DFT results

| Compound | Space group | Case | Theory | Remark | Result |
|---|---|---|---|---|---|
| HfO2 in space group Pca2₁ (No. 29) | - | clamped to the polar phase's (001) plane at +2% biaxial strain, in its own lowest orientation | r²SCAN | not checked against measurements | shortest edge of the pseudocubic cell 4.975 Å; middle edge of the pseudocubic cell 5.130 Å; longest edge of the pseudocubic cell 5.352 Å |
| fluorosilicate glass (SiOF) with 7% F (modelled as Si36F8O68) | - | reaction Si-O + HCl → Si-Cl + H-O of one molecule with one Si-O bond, at one 1.62 Å bond picked for a low product, with the attacked Si bonded to 1 F and 3 O, and the leaving O to 2 Si at an angle of 135° to the bond | r2SCAN+rVV10 | this method missed its lab check on reaction energies; the glass is a bond-switching model | reaction energy (from the free gas and the empty glass, negative if favourable) -0.24 eV |
| amorphous-phase InGaZnO4 | - | Zn atom (neighbours O at 1.89, 1.94 and 2.08 Å; H at 1.66 Å; nearest metal Zn at 2.98 Å; 1.66 Å from the defect) at an O vacancy holding one H (charge -1; as H on metal; the missing O was bonded to 1 In and 3 Zn; nearest metals Zn at 1.7 Å, Zn at 1.9 Å, Zn at 2.6 Å, In at 3.1 Å and Ga at 3.3 Å) | r²SCAN | not checked against measurements; a learned potential made the glass; metals trap two of the electrons, and in HSE06 such forms are almost never as stable as charge +1; without the cell's charged background, about 0.2 eV higher per unit of positive charge; with the core hole its sign may differ | initial-state Zn 1s binding-energy shift (relative to its element's mean in the defect-free film) 0.30 eV; initial-state Zn 1s binding-energy shift (relative to the same atom without the defect) 0.73 eV |
| aluminum antimonide | F-43m | (111) intrinsic stacking fault, under 3% compressive strain along the plane's normal, counting the work against that constant stress, repeated every 48 Å | HSE06 on r2SCAN geometries | not checked against measurements | computed band gap without the fault 1.499 eV |